formula & system & functional & remark & enthalpy of reaction at 298 K [eV] \\
\hline
reaction Ir(EtCp)(cod)(g) + 81/2 N2O(g) → Ir(s) + 15 CO2(g) + 81/2 N2(g) + 21/2 H2O(g) & cod: 1,5-cyclooctadiene & CCSD(T) with measured sublimation enthalpies & - & -124.96 \\
the reaction Ti(N(CH3)2)4(g) + Si2H6(g) → TiSi2(s) + 4 CH3NCH2(g) + 5 H2(g) & - & CCSD(T) with measured sublimation enthalpies and rev-vdW-DF2's formation energy of the solid & - & 3.55 \\
reaction Sc(acac)3(g) + 3 [AlCl3]2(g) + 6 H2(g) → Al3Sc(s) + 3 Al(acac)Cl2(g) + 12 HCl(g) & acac: acetylacetonate & ωB97M(2) with measured sublimation enthalpies and rev-vdW-DF2's formation energy of the solid & the same calculation in ωB97M-V missed its lab check & 13.64 \\
the reaction Rh(C2H4)2(acac)(g) + 3 H2O(g) → Rh(s) + 2 C2H4(g) + 5 CO(g) + 13/2 H2(g) & acac: acetylacetonate & ωB97M-V with measured sublimation enthalpies & this method missed its lab check & 5.42 \\
Mo(C6H6)2(g) + 24 H2O(g) → Mo(s) + 12 CO2(g) + 30 H2(g) & - & ωB97M(2) with measured sublimation enthalpies & the same calculation in ωB97M-V missed its lab check & 8.00 \\
reaction RuH2(PF3)4(g) + 1/4 (CH3)3CNH2(g) → Ru(s) + 4 PF3(g) + CH4(g) + 1/4 NH3(g) & - & ωB97M-V with measured sublimation enthalpies & this method missed its lab check & 1.30 \\
the reaction Ni(CH2CHCH2)2(g) + 3 AlH(CH3)2(g) → NiAl3(s) + 6 C2H2(g) + 19/2 H2(g) & - & ωB97M(2) with measured sublimation enthalpies and rev-vdW-DF2's formation energy of the solid & the same calculation in ωB97M-V missed its lab check & 12.31 \\
reaction Ru(C6H6)(chd)(g) + Al(CH3)3(g) + 3/14 H2(g) → RuAl(s) + chd(g) + 8/7 C6H6(g) + 15/7 CH4(g) & chd: 1,3-cyclohexadiene & ωB97M(2) with measured sublimation enthalpies and rev-vdW-DF2's formation energy of the solid & the same calculation in ωB97M-V missed its lab check & -2.38 \\
reaction 3 Al(CH3CH(CH2)CH3)3(g) + Ti(N(CH3)2)3Cp(g) → Al3Ti(s) + 9 CH3C(CH2)CH3(g) + 3 CH3NCH2(g) + 5/2 C2H4(g) + 7/2 H2(g) & - & ωB97M-V with measured sublimation enthalpies and rev-vdW-DF2's formation energy of the solid & this method missed its lab check & 9.44 \\
the reaction Co(CH2CHCH2)(CO)3(g) + 2/3 Si3H8(g) → CoSi2(s) + 1/2 C2H4(g) + C2H2(g) + 3 CO(g) + 19/6 H2(g) & - & ωB97M(2) with measured sublimation enthalpies and rev-vdW-DF2's formation energy of the solid & the same calculation in ωB97M-V missed its lab check & 3.85 \\
the reaction 3 Ir(EtCp)(cod)(g) + 5/2 Si2H6(g) → Ir3Si5(s) + 3 cyclo[C(CHCH3)CHCHCHCH](g) + 3 CHCCCH(g) + 6 C2H2(g) + 18 H2(g) & cod: 1,5-cyclooctadiene & CCSD(T) with measured sublimation enthalpies and rev-vdW-DF2's formation energy of the solid & - & 23.66 \\
reaction MoO2Cl2(g) + 5 SiH2I2(g) → MoSi2(s) + SiCl2(g) + 2 SiO(g) + 5 H2(g) + 5 I2(g) & - & CCSD(T) with measured sublimation enthalpies and rev-vdW-DF2's formation energy of the solid & - & 7.28 \\
the reaction CoCp(CO)2(g) + AlI3(g) + 5/2 H2(g) → CoAl(s) + CH3CHCH2(g) + C2H4(g) + 2 CO(g) + 3/2 I2(g) & - & ωB97M-V with measured sublimation enthalpies and rev-vdW-DF2's formation energy of the solid & this method missed its lab check & 1.05 \\
the reaction 1/2 [RhCl(PF3)2]2(g) + 2 AlI3(g) → RhAl(s) + AlClI2(g) + 2 PF3(g) + 2 I2(g) & - & CCSD(T) with measured sublimation enthalpies and rev-vdW-DF2's formation energy of the solid & - & 1.95 \\
gas-to-solid reaction forming one RuAl6(s) from Ru(CO)4(g) and 6 Al(CH3)3(g), with 4 CO(g) and 18 CH3(g) as by-products & - & CCSD(T) with measured sublimation enthalpies and rev-vdW-DF2's formation energy of the solid & - & 28.76 \\
reaction 3 RhF6(g) + 17/4 Si2H6(g) → Rh3Si4(s) + 9/2 SiF4(g) + 51/4 H2(g) & - & ωB97M-V with measured sublimation enthalpies and rev-vdW-DF2's formation energy of the solid & this method missed its lab check & -62.07 \\
reaction Ir(CH2CHCH2)3(g) + AlH3(N(CH3)3)(g) → IrAl(s) + 11/2 C2H4(g) + HCN(g) + 2 H2(g) & - & ωB97M-V with measured sublimation enthalpies and rev-vdW-DF2's formation energy of the solid & this method missed its lab check & 0.55 \\
the reaction PtF6(g) + 5/2 SiH4(g) → PtSi(s) + 3/2 SiF4(g) + 5 H2(g) & - & ωB97M-V with measured sublimation enthalpies and rev-vdW-DF2's formation energy of the solid & this method missed its lab check & -20.80 \\
reaction Co(acac)3(g) + SiH3N(CH3)2(g) → CoSi(s) + 2 CH2CCHCCH(g) + HCN(g) + 6 CO(g) + 21/2 H2(g) & acac: acetylacetonate & ωB97M-V with measured sublimation enthalpies and rev-vdW-DF2's formation energy of the solid & this method missed its lab check & 15.22 \\
reaction TaCp(CO)4(g) + 4 SiH2I2(g) → TaSi2(s) + 2 SiI4(g) + 5/2 C2H4(g) + 4 CO(g) + 3/2 H2(g) & - & CCSD(T) with measured sublimation enthalpies and rev-vdW-DF2's formation energy of the solid & - & 0.41 \\
reaction Ir(acac)(CO)2(g) + SiH2Cl2(g) → IrSi(s) + CH3C(O)CHCCH2(g) + 1/2 CO2(g) + 3/2 CO(g) + 2 HCl(g) + 1/2 H2O(g) & acac: acetylacetonate & CCSD(T) with measured sublimation enthalpies and rev-vdW-DF2's formation energy of the solid & - & 2.24 \\
reaction 5 Al(C2H5)3(g) + TaCl5(g) → Ta(s) + 5 Al(C2H5)2Cl(g) + 5/2 C2H4(g) + 5/2 C2H6(g) & - & ωB97M-V with measured sublimation enthalpies & this method missed its lab check & -2.55 \\
net deposition reaction NbCl5 (g) + 13⁄8 Si2H6 (g) -> NbSi2 (s) + 5⁄4 SiCl4 (g) + 39⁄8 H2 (g) & - & CCSD(T) with measured sublimation enthalpies and rev-vdW-DF2's formation energy of the solid & - & -3.96 \\
reaction Ni(tmeda)Cl2(g) + 5/6 Si3H8(g) → NiSi2(s) + tmeda(g) + 1/2 SiCl4(g) + 10/3 H2(g) & tmeda: tetramethylethylenediamine & CCSD(T) with measured sublimation enthalpies and rev-vdW-DF2's formation energy of the solid & - & -1.92 \\
reaction TaCp(CO)4(g) + 3/2 [AlCl3]2(g) + 5 H2(g) → Al3Ta(s) + CpH(g) + 4 CO(g) + 9 HCl(g) & - & CCSD(T) with measured sublimation enthalpies and rev-vdW-DF2's formation energy of the solid & - & 12.51 \\
reaction 2 RuH2(PF3)4(g) + 3 SiHCl3(g) + H2(g) → Ru2Si3(s) + 8 PF3(g) + 9 HCl(g) & - & CCSD(T) with measured sublimation enthalpies and rev-vdW-DF2's formation energy of the solid & - & 7.93 \\
reaction RhH(PF3)4(g) + 2 SiH3Cl(g) → RhSi(s) + 4 PF3(g) + SiCl2(g) + 7/2 H2(g) & - & CCSD(T) with measured sublimation enthalpies and rev-vdW-DF2's formation energy of the solid & - & 1.48 \\
reaction Ru(Me-amd)2(CO)2(g) + SiH3N(CH3)2(g) → RuSi(s) + 2 CH3NCCH2(g) + CH3NCH2(g) + 2 HCN(g) + 2 CO(g) + 5 H2(g) & Me-amd: N,N'-dimethylacetamidinate & CCSD(T) with measured sublimation enthalpies and rev-vdW-DF2's formation energy of the solid & - & 6.97 \\